Task: estimate the r2SCAN result for Pb3Ge2Se6 in R-3c.
Answer: K0 25 GPa

Q: What does r2SCAN+rVV10 give for Cs2Mn4Se5 in I4/m?
A: The formation energy per atom is -1.16 eV atom⁻¹.

Q: What does r2SCAN+rVV10 give for a (110) slab of Gd5IrTe4 in I4/m?
A: The surface energy per unit area is 0.69 J/m^2.

Q: What does r2SCAN give for Ho2GeO5 in P2_1/c?
A: The K0 is 130 GPa.

Q: What does r2SCAN+rVV10 give for CuV13Mo14O77 in R3?
A: The ρ is 3.84 g/cm³, the decomposition energy (negative if stable) is 130 meV atom⁻¹ and the cohesive energy of the solid is 5.63 eV atom⁻¹.

Task: estimate the r2SCAN+rVV10 result for BaPr2Sc2O7 in P4_2/mnm (remark: 4f moments left out).
Answer: net magnetic moment μ 0.00 μB/atom

Task: estimate the r2SCAN result for MgTiSi2Te6 in R3.
Answer: shear modulus 12 GPa and modulus of elasticity 31 GPa

Task: estimate the PBEsol result for AgAlCr4Te8 in F-43m.
Answer: largest atomic magnetic moment 2.89 μ_B, spontaneous magnetization 0.00 T and energy of the lowest non-ferromagnetic order relative to the ferromagnetic state -1 meV per magnetic atom

Q: What does r2SCAN give for SbBO3 in P2_1/c?
A: The shear modulus is 17 GPa and the modulus of elasticity is 41 GPa.

Task: estimate the r2SCAN result for Ta3Mo8N18 in Amm2.
Answer: V/N 10.7 Å³ per atom

Q: What does r2SCAN give for GdSn3 in Pm-3m?
A: The formation energy per atom is -0.42 eV atom⁻¹.
Experiment gives it a formation enthalpy of -48.78 kcal/mol (AuCu3 type, 298 K, DTA).

Task: estimate the r2SCAN result for Cu2CdSiO4 in I-42m.
Answer: V/N 12.0 Å³ per atom

Q: What does r2SCAN give for a (101) slab of TiNbN2 in C2/m?
A: The workfunction is 2.90 eV.

Q: What does HSE06 (on a learned potential's structures, which DFT didn't relax again where its forces were small, with any size correction from that potential's own relaxations, and in HSE06's lattice) give for LaPaO4 in I4_1/amd (ion: O, by: vacancy, directions: 3)?
A: The HSE06 hybrid-functional 3D percolation barrier for oxygen vacancy hopping is 0.38 eV.

Task: estimate the r2SCAN result for a (21-31) slab of Ca3Ga3Ge2SbO14 in P321.
Answer: surface energy per unit area 1.24 J/m^2

Task: estimate the r2SCAN+rVV10 result for the point defect Ag(i) in TlMg3In5Te12 in C2.
Answer: V(host + one Ag atom) − V(host) 28.5 Å3 and Δμ_tot of the cell upon incorporation of a single Ag atom 0.00 μ_B

Task: estimate the r2SCAN result for a (130) slab of Zr2TiSi in P4_2/n.
Answer: surface energy per unit area 1.90 J/m^2

Q: What does HSE06+D3 give for WBS3 in R3m?
A: The formation energy per atom is -0.74 eV atom⁻¹.

Q: What does r2SCAN+rVV10 give for LiCd2Al5Te10 in I-4?
A: The K0 is 32 GPa.

Task: estimate the RPBE result for GeSi8C9 in P3m1 (compare: mixture).
Answer: electronic band gap from the Hammer–Hansen–Nørskov (RPBE) functional 1.80 eV

Task: estimate the r2SCAN+rVV10 result for a (110) slab of Ba3Sn2(BO3)3Br in C222_1.
Answer: semilocal ionization energy 5.48 eV and depth of the conduction band minimum below the vacuum level in semilocal DFT 2.42 eV

Task: estimate the HSE06 result for Li3BiMg2O6 in C2/m.
Answer: computed band gap 3.76 eV

Q: What does r2SCAN give for Ba8Sr8Y8Al5Si3O37N3 in P1?
A: The formation energy per atom is -3.18 eV atom⁻¹.

Task: estimate the HISS result for Y3W2SbO12 in Pc.
Answer: HISS-predicted energy gap 3.30 eV and computed HISS minimum direct gap minus fundamental gap 0.11 eV